## amorphous Si<sub>3</sub>N<sub>4</sub> surface bearing 4.3 F nm⁻² and 4.3 NH nm⁻², surface N atom (bonded to H and Si, and to O of the adsorbate; 0.1 Å below the adsorbate-free surface's top heavy atom) beside reacted O2 (split into O (on N) and O (on Si)), areal coverage of 0.86 per square nanometer
HSE06 ΔSCF on r²SCAN+rVV10 geometries results
remark: its lab check passed, but had no case like this; one small patch, and a learned potential made the glass; the surface is metastable, as it has a lower form; other products may be lower
N 1s binding energy (referenced to the vacuum level of the adsorbate-free surface, calibrated to one measured line): 405.15 eV
N 1s core-level shift with respect to the substrate line: 2.24 eV

## amorphous SiO<sub>2</sub> bearing 4.1 fluorine atoms per square nanometer, N atom (bonded to 2 C, and to Si of the surface) of intact adsorbed 1,2,4-triazole, areal coverage of 0.69 per square nanometer
PBEsol ΔSCF on r²SCAN+rVV10 geometries results
remark: its lab check passed, but had no case like this; one small patch, and a learned potential made the glass; the surface is metastable, as it has a lower form
N 1s binding energy (referenced to the vacuum level of the adsorbate-free surface, calibrated to one measured line): 406.54 eV

## (-111) face of monoclinic-phase HfO<sub>2</sub> hydroxylated to 2.3 terminal and 2.3 bridging OH nm⁻² with 2.3 coadsorbed H<sub>2</sub>O nm⁻², N atom (bonded to 2 C and Hf; one of 3 alike) of intact adsorbed Hf(NEtMe)4, areal coverage of 0.76 per square nanometer
PBEsol ΔSCF on r²SCAN+rVV10 geometries results
remark: its lab check passed, but had no case like this; at best metastable, as a reacted form is lower; a bond of the surface opens
N 1s binding energy (referenced to the vacuum level of the adsorbate-free surface, calibrated to one measured line): 402.28 eV